Simulation summary

[WC] rhombohedral ordered HgS0.2Se0.8(11-20) surface (R3m), 4.3 Å film (remark: doubtful: it includes the strain energy of another functional's geometry): surface formation energy = 0.14 J/m^2
[DFT-LDA] wurtzite magnesium telluride(10-10) surface, 8.0 Å film (remark: doubtful: it includes the strain energy of another functional's geometry): surface formation energy = 0.37 J/m^2
[GGA-PBEsol] NbWO4 (Cmmm), (010) surface, 3.5 Å film: surface formation energy = 1.44 J/m^2
[DFT-LDA] orthorhombic HfTaSi4(100) surface (Pmma), 3.6 Å film: surface formation energy = 1.86 J/m^2
[MEAM (force field)] L12 TiCo3(111) surface, 4.1 Å film: surface formation energy = 2.26 J/m^2
[DFT-LDA] tetragonal LiBGeO4(100) surface (I-4), 6.8 Å film (remark: doubtful: it includes the strain energy of another functional's geometry): surface formation energy = 1.50 J/m^2
[MACE-MPA-0 (machine-learned potential)] orthorhombic ordered W0.5Mo0.5(010) surface (Cmmm), 13.5 Å film: surface formation energy = 3.03 J/m^2
[GGA-PBE] Ta2NbN3 (P-62m), (10-10) surface, 18.0 Å film (remark: doubtful: it includes the strain energy of another functional's geometry): surface formation energy = 3.24 J/m^2
[MACE-MPA-0 (machine-learned potential)] vacancy-ordered double perovskite cesium hexabromostannate(111) surface, 12.5 Å film: surface formation energy = 0.05 J/m^2
[SevenNet-l3i5 (machine-learned potential)] trigonal ordered In0.25Ga0.25Al0.5N(11-20) surface (P3m1), 6.5 Å film: surface formation energy = 1.47 J/m^2
[GGA-PBE] rocksalt titanium nitride(001) surface, 18.9 Å film (remark: doubtful: it includes the strain energy of another functional's geometry): surface formation energy = 1.15 J/m^2
[MACE-MPA-0 (machine-learned potential)] CaCuAlSb2 (P3m1), (11-20) surface, 8.8 Å film: surface formation energy = 0.46 J/m^2
[MACE-MPA-0 (machine-learned potential)] monoclinic Al3NPSb(010) surface (Cm), 3.6 Å film: surface formation energy = 0.45 J/m^2
[PBE+D3] GaAl2Sb2As (Imm2), (100) surface, 8.6 Å film (remark: doubtful: it includes the strain energy of another functional's geometry): surface formation energy = 0.72 J/m^2
[GGA-PBE] rock-salt ZrN (Fm-3m), (001) surface, 6.9 Å film: surface formation energy = 1.38 J/m^2
[PET-OMat-S (machine-learned potential)] 4H-ZnS (P63mc), (10-10) surface, 10.0 Å film: surface formation energy = 0.50 J/m^2